Computed values

When As on O's site in monoclinic HfO2 (space group P21/c) (on the O site with 4 Hf neighbours at a mean 2.20 Å, net spin 0 μB at charge +5 and 1 μB at charge +4, in a metastable form at charge +5) is calculated with HSE06 (remark: it has rearranged away from the named sites; one charge is never the lowest (negative U); an unsure charge correction; the host also self-traps holes; such energies were too low in their lab check), the E<sub>abs</sub> for hole photoemission to the valence band from q = +5 (vertical) is 4.34 eV.